Crystal & Case & Theory & Remark & Result \\
\hline
bare TiSi$_{2}$(001) in the C54 phase & reaction Hf(NEtMe)4 → C12H31HfN4* + H* (by C-H scission, with further changes of bonds; Hf(NEtMe)4 = tetrakis(ethylmethylamido)hafnium), supercell area 1.57 nm², p$_{gas}$ = 10 Pa & transition-state theory on optB88-vdW//r2SCAN+rVV10 & r2SCAN+rVV10 missed its lab check on sticking probabilities; other bonds change too; the slab has a lower form & base-10 logarithm of the reverse rate coefficient in s⁻¹ at 250 °C 9.6; log10 of the reaction probability per surface collision at 250 °C 0.0 \\
amorphous HfO2 with 6.7 OH per nm² & reaction O-H* + HfCp(OMe)3 → O-Hf(C5H5)(OMe)2* + MeOH (HfCp(OMe)3 = (cyclopentadienyl)trimethoxohafnium), 1.19 nm² cell, gas at 10 Pa & transition-state theory on optB88-vdW//r2SCAN+rVV10 & r2SCAN+rVV10 missed its lab check on sticking probabilities; includes a surface proton's move; one patch of a glass that a learned potential made & base-10 logarithm of the reverse rate coefficient in s⁻¹ at 250 °C 13.0 \\